DD-PBE0 run on low-density a-InGaZnO4 (5.53 g/cm³) with interstitial H, E_F at CBM, ½H2 as reference state, 168-atom structure no. 5 (remark: a learned potential made the glass; not checked against measurements; includes a lasting rearrangement of the glass) finished: formation energy at the most stable site (charge -1, as a hydroxyl beside two trapped electrons) = -0.91 eV